* C$_{6}$H$_{12}$O$_{4}$ (P2/c): HSE06 calculated E$_{g}$ (direct) 6.80 eV, calculated band gap with SOC 6.78 eV
* cesium vanadium oxide Cs$_{2}$V$_{3}$O$_{8}$ (P4bm): r²SCAN+U Cs 5p orbital occupancy per atom 6.0, occupied Cs 5p band center relative to the valence band maximum -7.67 eV, V 3d orbital occupancy per atom 3.0, occupied V 3d band center relative to the valence band maximum -4.48 eV, O 2p orbital occupancy per atom 4.8, occupied O 2p band center relative to the valence band maximum -3.79 eV